Simulation summary

Q: What does r²SCAN give for ScPt2Ag (P4/mmm, no. 123)?
A: The bulk elastic modulus is 176 GPa.

In experiments on Ca2MnO4 (I4/mmm), the ordered moment is 2 μB (tetragonal, for Mn, 4.2 K).
Task: estimate the WC result for dicalcium manganate (Ca2MnO4) (I4/mmm, no. 139) (remark: not the ground state).
Answer: mean density of states in a window of roughly ±0.2 eV centred on E_F 0.214 states/eV per atom, spin polarization ratio near the Fermi energy 99.76 % and largest local spin magnetic moment μ_spin 2.501 Bohr magnetons

Task: estimate the PBEsol+DMFT result for Ta3Mo4 (I4mm, no. 107).
Answer: maximum PM-phase persistent d-shell moment 0.092 Bohr magnetons, highest instantaneous on-site magnetic moment of the d electrons 1.752 Bohr magnetons and mass enhancement factor 1.053

Task: estimate the r²SCAN result for Ta2Cr2AlC3 (P6_3/mmc, no. 194) (+0.5% biaxial strain in the (0001) plane).
Answer: calculated electronic band gap 0.0 eV

When MnFeCoNi (fcc, Fm-3m) at ambient pressure is measured, the saturation moment per atom is 0.19 μB (as-cast, not at 0 K).
Task: estimate the GGA-PBEsol result for MnFeCoNi (I-4m2, no. 119) (at 3 GPa).
Answer: total magnetic moment per atom 1.0 μB/atom

Task: estimate the HSE result for SrCaPt6Ga4 (P6/mmm, no. 191).
Answer: average volume per atom 18 Å3/atom

Task: estimate the MACE-MPA-0 (machine-learned potential) result for CuCo5 (Cmmm, no. 65) (remark: without LO-TO splitting).
Answer: ω_max(Γ) 242 cm^-1

Task: estimate the EAM (force field) result for Pd3Cu2 (R-3m, no. 166) (remark: without LO-TO splitting).
Answer: ω_max(Γ) 237 cm^-1

Q: What does GGA-PBEsol give for FeMnPtAu5 (Pmm2, no. 25)?
A: The average volume per atom is 16 Å3/atom.

Q: What does v2-sregTM give for MoIrCo3Ni3 (P-4m2, no. 115)?
A: The calculated electronic band gap is 0.0 eV.

Task: estimate the ωB97X result for In2Al4PSb5 (Cm, no. 8) (-2.4% biaxial strain in the (001) plane).
Answer: calculated electronic band gap 5.3 eV

Q: What does GGA-PBEsol give for Nb2CoCu (I4/mmm, no. 139) (-1.5% uniaxial strain along [110])?
A: The average volume per atom is 14 Å3/atom.